First-principles data

Experiment gives unstrained MgO (cubic, Fm-3m) a static permittivity of 10.
Q: What does DFT-PBEsol give for wurtzite MgO (space group P63mc) (+1.5% shear strain between [11-20] and [1-100])?
A: The static dielectric constant is 6.